GGA-PBEsol predicts that SrCaGa in P4/nmm has a formation energy per atom of -0.27 eV atom⁻¹.
mBEEF predicts that lithium niobate-type ZnGeO<sub>3</sub> has a formation energy per atom of -1.68 eV atom⁻¹.
GGA-PBEsol gives PdF<sub>4</sub> in I4<sub>1</sub>md a formation energy per atom of -1.19 eV atom⁻¹.
optB88-vdW predicts that Sr<sub>2</sub>IrPtN<sub>2</sub> in Pmmm (remark: doubtful: it includes the strain energy of another functional's geometry) has a formation energy per atom of -0.82 eV atom⁻¹.
r²SCAN gives In<sub>6</sub>N<sub>5</sub>As in P31m a formation energy per atom of -0.06 eV atom⁻¹.
GGA-PBEsol predicts that NbZr2SiC4 in P3m1 has a formation energy per atom of -0.01 eV atom⁻¹.
r²SCAN predicts that Nb<sub>2</sub>Cr<sub>3</sub>Co in R-3m has a formation energy per atom of 0.13 eV atom⁻¹.
PET-OMat-S (machine-learned potential) gives TiRhAl2 in P4mm a formation energy per atom of -0.60 eV atom⁻¹.
MACE-MPA-0 (machine-learned potential) gives CsKLi<sub>2</sub>Cl<sub>4</sub> in Cmmm a formation energy per atom of -1.74 eV atom⁻¹.
PBEsol+SOC gives In2Al3As3Sb2 in Imm2 (remark: doubtful: it includes the strain energy of another functional's geometry) a formation energy per atom of -0.21 eV atom⁻¹.
r²SCAN gives CdZn3SeTe3 in Amm2 a formation energy per atom of -0.61 eV atom⁻¹.
rVV10 gives PtSnO in P3m1 a formation energy per atom of -0.55 eV atom⁻¹.